Calculated properties

HISS run on FrRbMnF6(110) surface (F-43m, no. 216), d_slab = 9.4 Å finished: calculated bandgap energy = 6.4 eV
HSE12s run on Pt4Ni3Ga (I4/mmm) finished: calculated bandgap energy = 0.0 eV
LDA run on NbRu2Fe(110) surface (P4/mmm, no. 123), d_slab = 8.8 Å (remark: doubtful: it includes the strain energy of another functional's geometry) finished: surface energy per unit area = 2.6 J m-2
HLE16 run on RbAgH2Br4(100) surface (I222, no. 23), d_slab = 9.2 Å finished: CBM depth below vacuum = 3.5 eV
GW (G₀W₀@r²SCAN) run on CuRhSiS4 (Imma), Ir substituting for Rh, 1 in 4 finished: calculated largest spacing between adjacent energy levels near the Fermi level = 1.632 eV, calculated occupied-unoccupied gap = 1.632 eV
HSE06 run on BaPtSi3 (I4mm, no. 107) finished: density of states within about 0.4 eV of the Fermi energy = 0.281 states/eV per atom
r²SCAN+SOC run on ZrAuIn(11-20) surface (P6_3/mmc, no. 194), d_slab = 9.6 Å (remark: doubtful: it includes the strain energy of another functional's geometry) finished: surface energy per unit area = 1.2 J m-2
PBEsol run on NbPd(100) surface (C2/m, no. 12), d_slab = 4.5 Å finished: work function Φ = 4.4 eV
rev-vdW-DF2 run on Mg3RhCu2(110) surface (P4/mmm, no. 123), d_slab = 4.4 Å finished: density of states within about 0.2 eV of the Fermi energy = 0.589 states/eV per atom
r2SCAN run on Cu3SbS4 (Pmn2_1, no. 31) finished: lattice parameter along the a axis = 7.550 Å, lattice parameter b = 6.543 Å, length of lattice vector c = 6.267 Å
r²SCAN-L run on Ta2Pd (Fmmm, no. 69), neutral Ta-on-Pd antisite, 27-atom supercell finished: density of states within about 0.4 eV of the Fermi energy = 0.839 states/eV per atom
HSE06 run on RbAgO2(100) surface (Cmcm, no. 63), d_slab = 11.6 Å finished: calculated Eg (direct) = 2.647 eV
LDA run on LaScSe2(11-20) surface (R-3m, no. 166), d_slab = 11.9 Å finished: density of states within about 0.2 eV of the Fermi energy = 0.546 states/eV per atom
HSE06+D3 run on H3OBr (R3m, no. 160), free-standing 2D crystal, 2 ML finished: distance between the outermost atomic planes = 4.251 Å, mean interlayer spacing ⟨d⟩ = 3.250 Å
r2SCAN run on MgY2ScC (P4/mmm, no. 123), Hf substitutional on Sc, on 1 of 6 sublattice sites finished: ΔE_sub = 0.1 eV
MS-B86bl run on Fe3Al (triiron aluminide), film, in (10-10) orientation,, film thickness ca. 9 Å, Miller–Bravais indices {10-10} in the hexagonal parent, Ru substitution at the outermost Fe positions finished: net spin moment = 1.5 μB/atom
LDA run on Pt5S2Se6Te2 (Cm, no. 8), neutral Te vacancy (site 1 of 2), 30-atom supercell, referenced to the pure elements (remark: doubtful: it includes the strain energy of another functional's geometry) finished: defect formation enthalpy ΔHf = 2.2 eV
HSE06 run on W2Co2NiRh (C2, no. 5) finished: calculated bandgap energy = 0.0 eV
HSE06 run on ScBi3S6 (P2_1/m, no. 11) finished: electron effective mass = 0.43 m₀
r²SCAN+rVV10 run on YScPt4Al2 (P-6m2, no. 187), Ni substitutional on Al, on 1 of 8 sublattice sites (remark: doubtful) finished: ΔE_sub = 2.0 eV
HSE06 run on Cd3Hg2SeTe4(100) surface (Imm2, no. 44), d_slab = 9.1 Å finished: surface energy per unit area = 0.2 J m-2
r²SCAN+rVV10 run on NiAg2Cu4 (I4mm, no. 107) finished: density of states within about 0.2 eV of the Fermi energy = 0.345 states/eV per atom
r²SCAN+D3(BJ) run on Mo2S2SeTe (P3m1, no. 156), Bi substitutional on Se, on 1 of 4 sublattice sites (remark: doubtful: two programs disagree under rev-vdW-DF2) finished: length of lattice vector c = 12.82 Å
MACE-MPA-0 (machine-learned potential) run on BaTa2O6 (barium metatantalate) (C2/m, no. 12) finished: G_VRH = 43.86 GPa, Young's modulus (Voigt–Reuss–Hill average) = 112.5 GPa, Voigt-Reuss-Hill Poisson ratio ν_VRH = 0.282, vL (polycrystal) = 4.612 km/s, S-wave velocity of the polycrystalline material = 2.539 km/s, θD from the mean sound velocity = 333.4 K
PET-OMat-S (machine-learned potential) run on SrSbS2I(110) surface (P2_1/m, no. 11), d_slab = 16.8 Å (remark: doubtful: the cells may differ in a second way, such as a distortion that only some of them made, so their differences needn't come from the stated change) finished: surface energy per unit area = 0.1 J m-2
PET-MAD-S 1.6 (machine-learned potential) run on SrTl3(111) surface (Pm-3m, no. 221), d_slab = 14.1 Å finished: surface energy per unit area = 0.5 J m-2
PBEsol run on TiNb10 (C2/m, no. 12), Ta substitutional on Nb (site 1 of 5), on 1 of 30 sublattice sites finished: density of states within about 0.4 eV of the Fermi energy = 1.439 states/eV per atom
PBEsol run on Tl2HgSnTe4(100) surface (I-42m, no. 121), d_slab = 4.2 Å finished: CBM depth below vacuum = 4.6 eV
r²SCAN+rVV10 run on VCr3(001) surface (Cmcm, no. 63), d_slab = 6.0 Å finished: surface energy per unit area = 3.9 J m-2
r2SCAN run on Pb3Sn2SeTe4 (Cm, no. 8) finished: lattice parameter along the a axis = 7.833 Å, lattice parameter b = 4.526 Å, length of lattice vector c = 18.67 Å
PET-OMat-S (machine-learned potential) run on ordered Mg0.625Zn0.375 (P6_3/mcm, no. 193), Au substitutional on Mg (8-fold site), on 1 of 20 sublattice sites finished: ΔE_sub = -0.8 eV
r2SCAN run on CsAg3Br6 (P1, no. 1), neutral Ag vacancy (6-fold site), 30-atom supercell (remark: doubtful: the moment doesn't fit the electron count, so bands are partly filled on this k-mesh) finished: total spin moment ms of the cell = 0.851 μ_B, largest atomic spin magnetic moment = 0.120 μ_B